| Crystal | Space group | System | Theory | Remark | Result |
|---|---|---|---|---|---|
| WCl₃Br | Immm | neutral Cl-on-Br antisite defect, 30-atom simulation cell, with respect to the elemental phases | HSE06+D3(BJ) | doubtful: it includes the strain energy of another functional's geometry | defect formation energy -0.18 eV |
| Si₅C₃(112̄0) surface | P3m1 | d_slab = 7.9 Å | r²SCAN | - | E_vac − E_F 4.90 eV |
| Y2Ag2Mg3 | C2/m | - | PET-MAD-S 1.6 (machine-learned potential) | - | V/N 23.5 Å³/atom |
| HfSn₂Se₆ | P3̄m1 | neutral Se vacancy (site 1 of 3), 36-atom simulation cell, with respect to the elemental phases | HSE06+D3(BJ) | doubtful: it includes the strain energy of another functional's geometry | defect formation energy 4.63 eV |
| Ca₂Pd₆Sb | C2/m | substitutional Co impurity at the Pd site (10-fold site), 1 out of 24 | MACE-MPA-0 (machine-learned potential) | - | energy of substitution 1.17 eV |
| europium(101̄0) surface | P6₃/mmc | d_slab = 9.9 Å | r²SCAN | doubtful: it includes the strain energy of another functional's geometry | surface energy 0.55 J/m² |
| CaLa₆Te₈ | I4/mmm | neutral Te vacancy (5-fold site), 30-atom simulation cell, with respect to the elemental phases | GGA-PBEsol | - | defect formation energy 4.12 eV |
| RbTlAu₂I₄(001) surface | I222 | d_slab = 4.3 Å | HISS+SOC | - | calculated band gap E_g 3.91 eV |